Q: What does r²SCAN give for a B substitutional on P in zinc-blende aluminum phosphide (F4̄3m, cubic) (neutral, 2 unpaired electrons) (remark: rough, as its electronic state depends on the k-points)?
A: The distance from B to Al (the nearest Al) is 2.18 Å, the stretching force constant between B and Al (the nearest Al) is 3.9 eV/Å², the distance from B to Al (the 2nd to 3rd nearest Al) is 2.21 Å, the stretching force constant between B and Al (the 2nd to 3rd nearest Al) is 3.4 eV/Å², the distance from B to Al (the 4th nearest Al) is 2.23 Å and the stretching force constant between B and Al (the 4th nearest Al) is 3.1 eV/Å².